Formula; Space group; Functional; Remark; Bulk modulus [GPa]
CrMnPt4Al2; P4/mmm, no. 123; DFT-PBEsol; not the ground state; 204